{"formula": "polar orthorhombic (Pca21) Hf0.5Zr0.5O2 with N on 3.12% of the anion sites and compensating vacancies on 1.56% of the O sites", "case": "clamped to the polar phase's (001) plane at -2% biaxial strain, in its own lowest orientation, one quasi-random Hf16Zr16O61N2 cell", "xc": "r²SCAN+rVV10", "effective number of nearest neighbors of Hf": 6.7, "mean bond length at Hf sites [Å]": 2.131, "effective number of nearest neighbors of Zr": 6.6, "mean bond length at Zr sites [Å]": 2.141, "effective number of nearest neighbors of O": 3.4, "mean bond length at O sites [Å]": 2.135}